{"compound": "tetragonal Ba5InI4", "space_group": "I4/m", "method": "r²SCAN+rVV10", "average interband dielectric loss factor ε″ over the 800–2500 nm band": 13}